DFT results

Within r2SCAN meta-GGA, GaBiCaO4 (Cmcm) is found to have an average net Bader charge per Ca atom of 1.62 e, an average net Bader charge per Bi atom of 1.86 e, an average net Bader charge per Ga atom of 1.85 e and an average net Bader charge per O atom of -1.33 e.
ZnK2H4 (Pnma) was studied in r2SCAN meta-GGA, where its average net Bader charge per K atom equals 0.82 e, its average net Bader charge per Zn atom equals 0.58 e and its average net Bader charge per H atom equals -0.55 e.
ThLi8Se6 (R-3) was studied in r2SCAN meta-GGA, where its average net Bader charge per Li atom equals 0.89 e, its average net Bader charge per Th atom equals 2.25 e and its average net Bader charge per Se atom equals -1.56 e.
Within r2SCAN+U, W7O17(PO4)2 (P21/c) is found to have an average net Bader charge per W atom of 3.22 e, an average net Bader charge per P atom of 3.93 e and an average net Bader charge per O atom of -1.22 e.
Within r2SCAN meta-GGA, GaAuPd2 (P4/mmm) is found to have an average net Bader charge per Pd atom of -0.27 e, an average net Bader charge per Au atom of -0.16 e and an average net Bader charge per Ga atom of 0.69 e.
Within r2SCAN meta-GGA, Mg3ZnGa (C2/m) is found to have an average net Bader charge per Mg atom of 1.46 e, an average net Bader charge per Zn atom of -2.10 e and an average net Bader charge per Ga atom of -2.28 e.
M′-type TaNdO4 was studied in r2SCAN meta-GGA, where its average net Bader charge per Nd atom equals 2.28 e, its average net Bader charge per Ta atom equals 2.96 e and its average net Bader charge per O atom equals -1.31 e.
Mg2Cu4Ga3 (Cmce) was studied in r2SCAN meta-GGA, where its average net Bader charge per Mg atom equals 1.58 e, its average net Bader charge per Cu atom equals -0.64 e and its average net Bader charge per Ga atom equals -0.20 e.